| crystal | case | functional | remark | nuclear quadrupole coupling constant C_Q of ¹⁷O [MHz] | asymmetry parameter η of the electric field gradient tensor |
|---|---|---|---|---|---|
| a-InGaZnO4 at a low density of 5.24 g/cm³ | O atom (bonded to 4 In; 3.52 Å from the defect) at interstitial H (charge +1; as a hydroxyl; nearest metals Zn at 2.4 Å, Zn at 2.4 Å, In at 2.7 Å, In at 2.7 Å and In at 2.7 Å) | r2SCAN | such values missed their lab check; a learned potential made the glass; the sign means little, as η is near 1 | 1.61 | 0.99 |